First-principles data

Mn₃VF₈ [P2] was studied in r²SCAN+U, where its density equals 3.97 g/cm³ and its energy above competing phases equals 5 meV/atom.